Computed values

inverse spinel Mn2NiO4 (space group P4122) | r²SCAN+U | ρ_calc 5.21 g/cm³ | signed distance to the hull of all other phases (positive above) -10 meV/atom
Bi2CuAc (space group I4/mmm) | r²SCAN+rVV10 | ρ_calc 10.42 g/cm³ | signed distance to the hull of all other phases (positive above) 23 meV/atom | cohesion energy 3.89 eV/atom | density of states at the Fermi energy 0.27 per eV per atom
TiPbBa2O6 (space group Pc) | r2SCAN | ρ_calc 7.23 g/cm³ | signed distance to the hull of all other phases (positive above) 19 meV/atom | cohesion energy 5.50 eV/atom
Ag2CdSiS4 (space group Pmn21) | r2SCAN | ρ_calc 4.52 g/cm³ | signed distance to the hull of all other phases (positive above) -13 meV/atom | cohesion energy 3.49 eV/atom
MgGeO3 (space group R3c) | r2SCAN | ρ_calc 5.09 g/cm³ | signed distance to the hull of all other phases (positive above) 79 meV/atom | cohesion energy 5.09 eV/atom [experiment: MgGeO3 (ilmenite, R-3): density 4.97 g/cm³]
orthorhombic perovskite CaKF3 | r2SCAN | ρ_calc 2.73 g/cm³ | signed distance to the hull of all other phases (positive above) 1 meV/atom | cohesion energy 4.83 eV/atom [experiment: CaKF3 (Pnma): density 2.67 g/cm³ (single crystal, laser host, lightly Yb-doped)]
Li6Nb5WOF35 (space group P1) | r²SCAN+rVV10 | ρ_calc 4.07 g/cm³ | signed distance to the hull of all other phases (positive above) 28 meV/atom | cohesion energy 5.06 eV/atom
GaNi3N (space group Pm-3m) | r2SCAN | ρ_calc 8.21 g/cm³ | signed distance to the hull of all other phases (positive above) 97 meV/atom | cohesion energy 4.48 eV/atom | density of states at the Fermi energy 0.31 per eV per atom